Crystal; Symmetry; System; Theory; Valence band maximum below the vacuum level [eV]
LaSc(PO4)2; P-3m1; (10-12) surface, ending in O over PO3, from the bulk band edges; r2SCAN meta-GGA; 7.55
Fe₃YBa₂O₈; P4/mmm; (101) slab, outermost layer O, subsurface BaFe, from the bulk band edges; HSE06 hybrid DFT; 4.46